Simulation summary

r2SCAN predicts that KYP2S6 (space group P21) has a mean atomic volume of 24.1 A^3/atom. r²SCAN+rVV10 gives Zr2AsF2 (space group #164) a total magnetic moment per atom of 0.00 μB/atom. r²SCAN+rVV10 gives BiPbK (space group #62) a calculated bandgap energy of 0.00 eV. HSE06 gives Co4K6O11 (space group #12) a largest local moment of 2.97 μ_B and a saturation magnetisation μ_0M_s of 0.00 T. PBE predicts that Na4CoO3 (space group Cc) has a volumetric mass density of 2.75 g/cm3, an energy relative to the most stable decomposition products of 14 meV/atom and a cohesive energy per atom of 3.53 eV/atom. r2SCAN predicts that TcMnAs (space group Ama2) has a volumetric mass density of 8.52 g/cm3, a cohesive energy per atom of 4.42 eV/atom and a DOS at E_F of 0.449 per eV per atom. PBE gives ZnMgEu2 (space group #225) a total magnetic moment per atom of 0.00 μB/atom. r²SCAN+U predicts that CoCuF6 (space group #5) has a largest local moment of 3.07 μ_B, a saturation magnetisation μ_0M_s of 0.27 T and an E(lowest non-FM order) − E(FM) of -150 meV per magnetic atom.